Simulation summary

BaPd2SnSb in P21/m, (013) surface by r²SCAN → workfunction 3.6 eV
L12 TiIr₃ in No. 221, (111) face by r²SCAN → workfunction 5.0 eV
HoPdSn in No. 189, (101̄0) face by r²SCAN → workfunction 4.0 eV
LiMgRhGa in No. 216, (110) face by r²SCAN → workfunction 4.0 eV
ScCu₂ in No. 139, (103) face by r²SCAN → workfunction 3.9 eV
Nb₃V₅ in No. 65, (114) face by r²SCAN → workfunction 4.5 eV
V₃SiC in No. 63, (150) face by r²SCAN → workfunction 4.3 eV
Pd₂Pt₃ in No. 139, (103) face by r²SCAN → workfunction 5.3 eV